Simulation summary

Crystal & Symmetry & Case & Theory & Remark & Result \\
\hline
ZrO2 & P42/nmc & Zr vacancy & r2SCAN with HSE06 band edges & - & unpaired-spin count for q = 0 2 \\
low-temperature libethenite (Cu2(PO4)(OH)) & - & T/K = 300 & r²SCAN & - & four-phonon percentage of the total scattering rate of heat-carrying phonons 11; wave-like tunneling share of κ_L in percent 36 \\
Cu3AsO4 & I-42m, No. 121 & - & GW (G₀W₀@HSE06) & - & calculated VBM–CBM gap 1.13 eV \\
Zr3TiO8 & I-42m & Ti on Zr's site, site 4d at 0 0.5 0.25, in the growth that favours it most & r2SCAN with HSE06 band edges & further charges may be stable & defect formation energy at the valence band maximum (q = 0) 0.17 eV \\